Within Boltzmann equation in r²SCAN, Ca5Sn2As6 (#55) (temperature: 300) is found to have an average κ_L at 300 K (BTE, r2SCAN) of 1.27 W/(m·K), a lattice thermal conductivity along the least conductive direction at 300 K (BTE, r2SCAN) of 0.85 W/(m·K), a r2SCAN Boltzmann-transport lattice thermal conductivity anisotropy (highest/lowest direction) at 300 K of 2.41, an average phonon linewidth-to-frequency ratio at 300 K from the Boltzmann transport equation with r2SCAN of 2.70 % and a r2SCAN BTE coherent share of κ_lat at 300 K of 17.00 %.

KCu15Zn8Sn8S32 (#81) (temperature: 300) was studied in Boltzmann equation in r²SCAN, where its average κ_L at 300 K (BTE, r2SCAN) equals 1.82 W/(m·K), its average phonon linewidth-to-frequency ratio at 300 K from the Boltzmann transport equation with r2SCAN equals 2.95 % and its r2SCAN BTE coherent share of κ_lat at 300 K equals 26.31 %.

Within Boltzmann equation in r²SCAN, NaCu15Zn8Sn8S32 (#81) (temperature: 300) is found to have an average κ_L at 300 K (BTE, r2SCAN) of 5.85 W/(m·K), a lattice thermal conductivity along the least conductive direction at 300 K (BTE, r2SCAN) of 5.60 W/(m·K), a r2SCAN Boltzmann-transport lattice thermal conductivity anisotropy (highest/lowest direction) at 300 K of 1.07 and an average phonon linewidth-to-frequency ratio at 300 K from the Boltzmann transport equation with r2SCAN of 2.23 %.

Within Boltzmann equation in r²SCAN+rVV10, Cu2MoTe4 (I-42m) (temperature: 300) is found to have an average κ_L at 300 K (BTE, r2SCAN) of 3.68 W/(m·K), a lattice thermal conductivity along the least conductive direction at 300 K (BTE, r2SCAN) of 1.32 W/(m·K), a r2SCAN Boltzmann-transport lattice thermal conductivity anisotropy (highest/lowest direction) at 300 K of 3.68, an average phonon linewidth-to-frequency ratio at 300 K from the Boltzmann transport equation with r2SCAN of 0.98 % and a r2SCAN BTE coherent share of κ_lat at 300 K of 1.15 %.